Simulation summary

Compound; Symmetry; Case; Theory; Remark; Result
pristine Rh(111); -; "surface Rh atom (bonded to 9 Rh, and to Co of the adsorbate; level with the adsorbate-free surface's top heavy atom) beside reacted Co(CO)3(NO) (split into C2CoNO3 (on Rh) and CO (on Rh)), coverage 1.01 per nm²"; r2SCAN ΔSCF on r2SCAN+rVV10 geometries; "its lab check passed, but had no case like this; other products may be lower"; "Rh 3d5/2 XPS peak position on a Fermi-referenced binding-energy scale calibrated with one measured line 306.85 eV; ΔEB(Rh 3d5/2) relative to the substrate line -0.37 eV; initial-state part of BE(Rh 3d5/2) − BE(substrate Rh 3d5/2) -0.41 eV; core-hole screening contribution to the Rh 3d5/2 BE shift relative to the substrate signal 0.04 eV"
gaseous [MgBr2]2; -; name: magnesium dibromide dimer; binary-encounter-Bethe (BEB) theory on Hartree-Fock orbitals with an ωB97M-V threshold; not checked against measurements; "⟨σ_ion v⟩ for Maxwellian electrons at kT_e = 2 eV 6.7e-16 m³/s; ⟨σ_ion v⟩ for Maxwellian electrons at kT_e = 3 eV 5.6e-15 m³/s; ⟨σ_ion v⟩ for Maxwellian electrons at kT_e = 5 eV 3.5e-14 m³/s; ⟨σ_ion v⟩ for Maxwellian electrons at kT_e = 10 eV 1.7e-13 m³/s"
pristine W(110); -; "C atom (in C8H13Pt; bonded to H and 2 C) of reacted Pt(MeCp)Me3 (split into C8H13Pt (on W) and CH3 (on W)), coverage 0.88 per nm²"; r2SCAN+rVV10; other products may be lower; "r(C-H) 1.08 Å; shortest C–C bond length 1.39 Å; largest bond length d(C–C) 1.45 Å; height h above the top non-H atom of the adsorbate-free slab 3.1 Å"
Si in place of one Ti atom 1.1 Å below the Si/Ti-terminated Ti5Si3(0001) surface; -; -; rev-vdW-DF2; this method missed its lab check on pure metals; "substitutional energy of Si at the Ti site (μ_Si and μ_Ti from the pure solids) 1.68 eV; segregation energy ΔE_seg referenced to a like site 3.8 Å beneath the surface (negative values favour this site) 0.08 eV"
a-InGaZnO4 (cooling rate 3 K/ps); -; "O vacancy (charge +1; the missing O was bonded to 2 In, 1 Ga and 1 Zn; nearest metals Zn at 1.8 Å, In at 2.0 Å, Ga at 2.1 Å, In at 3.1 Å and Ga at 3.6 Å)"; LAK on r2SCAN geometries; "not checked against measurements; a learned potential made the glass; it may ionize in a larger cell; this form is never the stable one in HSE06"; "rms EPR linewidth ΔB_rms (whole pattern, In, Ga and H hyperfine structure) 252.3 mT; standard deviation of the full EPR spectrum due to In, Ga and H hyperfine splittings excluding the largest-contributing nucleus 13.4 mT; spin participation ratio (as a fraction of a cell of about 170 atoms) 0.055"
reaction MoCp2* + H* → Mo(Cp)* + CpH* on Mo/Si-terminated tetragonal MoSi2(110); -; -; optB88-vdW//rev-vdW-DF2; this method puts whole depositions too far uphill; reaction energy E_rxn, non-interacting separate adsorbates -0.35 eV
gaseous PbMe2; -; -; ωB97M-V//PBE0-D3(BJ); -; spin multiplicity of the ground state 1
hydroxylated monoclinic HfO2(-111) with 2.3 terminal and 2.3 bridging OH/nm²; -; reaction O-H* + WF6 → O-WF5* + HF (first ligand exchange), 1.31 nm² cell; r2SCAN+rVV10; "other bonds change too; the saddle covers only part of the step"; "ΔZPE‡ (transition state minus adsorbed state) -0.09 eV; zero-point energy correction to the transition-state energy relative to the separated reactants 0.01 eV"
gaseous Zr(NEt2)4; -; name: tetrakis(diethylamido)zirconium; ωB97M-V//ωB97X-D3(BJ); not checked against measurements; "first vertical ionization energy 7.14 eV; first adiabatic ionization energy 6.65 eV"
unimolecular decomposition B2Cl4⁻ → Cl + BCl2BCl⁻ in vacuum; -; parent molecule: diboron tetrachloride; ωB97M-V//ωB97X-D3(BJ); "not checked against measurements; a ground state's spin is unsure"; dissociation energy at 0 K 5.07 eV
3C-SiC; -; interstitial zinc (Zn_i) diffusion, path: the lowest for long-range travel, charge +2; DFT (PBEsol); not checked against measurements; "migration energy barrier 1.76 eV; pressure derivative of the migration barrier, dE_m/dP 1.1 Å3; strain derivative of the migration barrier for biaxial strain in the (001) plane (tensile positive) -21 meV/%; (∂Em/∂ε)_min over orientations, uniaxial stress along [110], tension positive -50 meV/%; max. dE_m/dε over orientations (uniaxial stress ∥ [110], tensile ε > 0) 28 meV/%"
model structure 3 for the SiO2-on-Si(001) system; -; "O atom (bonded to 2 Si at 1.61 to 1.62 Å with an angle of 139°; 3.8 Å from the defect's centre; 3.0 Å into the amorphous SiO2 from the interface) at a Si dangling bond (backed by three Si, a centre of the Pb family) with added Cl (charge 0; 0.2 Å into the Si from the interface) in a stack"; PBEsol ΔSCF on HSE06 geometries; "atoms' shifts narrowly missed their lab check; one small model of the interface"; "XPS binding-energy shift of O 1s from the same atom's defect-free value -0.11 eV; O 1s ΔBE, initial-state part (with defect minus without, same atom) -0.06 eV; final-state term of ΔEB(O 1s) relative to the same atom in the defect-free model -0.05 eV"
gas-phase dissociation Cu(acac)(C2H4)⁺ → Cu(C2H4)⁺ + acac; -; acac: acetylacetonato; ωB97M-V//ωB97X-D3(BJ); not checked against measurements; dissociation energy at 0 K 2.80 eV
bare Co(0001); -; Cl atom (bonded to Si, and to Co of the surface) of intact adsorbed SiMe3Cl, coverage 1.19 per nm²; PBEsol ΔSCF on r2SCAN+rVV10 geometries; "not checked against measurements; at best metastable, as a reacted form is lower"; core-level Cl 2p3/2 binding-energy shift (relative to Cl bonded to Si in gaseous SiMe3Cl, after adding the adsorbate-free surface's work function) -0.63 eV
bare Mo(110); -; reaction Si(NCO)4 → Si(NCO)3* + NCO*, 1.12 nm² cell, gas at 10 Pa; transition-state theory on rev-vdW-DF2//r2SCAN+rVV10; "this method missed its lab check on sticking probabilities; the product can fall back, so it assumes a further step that takes 1 s"; "log10(net TOF / s⁻¹) at 150 °C, without competing reactions -0.4; log10(net TOF / s⁻¹) at 250 °C, without competing reactions -0.2; log10(net TOF / s⁻¹) at 350 °C, without competing reactions -0.1; log10(net TOF / s⁻¹) at 450 °C, without competing reactions 0.0"
CoP2; P21/c; -; optB88-vdW//rev-vdW-DF2; not checked against measurements; E_f (from solid Co and black phosphorus) -0.54 eV/atom
hexagonal La2O3; P-3m1, #164; Zn_La center, net spin 1 μB at charge -2 and 0 μB at charge -3; DFT (r2SCAN); "one charge is never the lowest (negative U); such energies were too low in their lab check"; vertical excitation energy from the defect level to the CBM, initial charge state -3 2.03 eV
a-Si3N4 surface bearing 4.3 NH2 groups and 4.3 NH groups per nm²; -; "reaction C2H2N3* + H2 → triazole + H* at a full inhibitor layer of 1,2,4-triazole (bound by triazole + NH2* → C2H2N3* + NH3; 3.4 per nm²), 1.16 nm² cell"; optB88-vdW//r2SCAN+rVV10; "r2SCAN+rVV10 missed its lab check on layers' densities and losses; its edge-sharing tetrahedra may be unusually reactive; one patch of a glass that a learned potential made; the slab has a lower form"; "activation barrier from the adsorbed state 2.94 eV; apparent activation energy relative to the separated reactants 2.80 eV; E(separated products) − E(separated reactants) 0.95 eV"
the reaction Al(CH3)3Cl* + TiCpCl2* → Ti(CH3)CpCl2* + Al(CH3)2Cl* on Al-terminated γ-TiAl(110); -; -; harmonic transition-state theory on optB88-vdW//rev-vdW-DF2; "the same calculation in rev-vdW-DF2 missed its lab check on barriers; only an estimate, as no saddle converged"; log10 of the reverse reaction rate per site in s⁻¹ at unit coverages and 300 °C 4.2
PtAl; P213, #198; C substituting for Al in an off-center position; LAK + defect scattering theory; "not checked against measurements; only the initial slope, as a whole at.% may add far less; spin-orbit coupling would change it"; dρ_0/dc (c → 0) 51.6 μΩ cm per at.%
gaseous Mo(O)HCl; -; name: chlorohydridooxomolybdenum; ωB97M-V//ωB97X-D3(BJ); not checked against measurements; "first vertical ionization energy 9.71 eV; IE_ad (rearranged cation structure) 8.47 eV; vertical electron affinity 1.70 eV; AEA 1.79 eV; VDE of the anion 1.85 eV"
rutile TiO2; P42/mnm, #136; Ga_Ti center, charge +1, spin 1, about Cs symmetry, nucleus: Ga with 6 O at 1.93 to 2.02 Å, part of the defect, 2.02 Å from the atom with the most spin; DD-PBE0 on HSE06 geometries; -; "e²qQ/h for ⁶⁹Ga 5.51 MHz; net unpaired spin inside the atomic Voronoi polyhedron -0.011 electrons"
In(NMe2)3 adsorbed on bare Cu(111); -; coverage 0.67 per nm², intact; vdW-DF2; -; shortest bond from adsorbate In to surface Cu 2.57 Å
a-InGaZnO (In:Ga:Zn = 2:1:1) with one O atom replaced by F; -; charge -1, as a fluoride ion, with two electrons trapped near it, with F bonded to Zn at 2.10 Å, In at 2.33 Å, Zn at 2.50 Å; DFT (r2SCAN); "a learned potential made the glass; in a larger cell the conduction band may take its electrons"; "highest harmonic vibrational frequency of the defect atoms (host fixed) 264 cm-1; q_Bader of that F -0.82 e"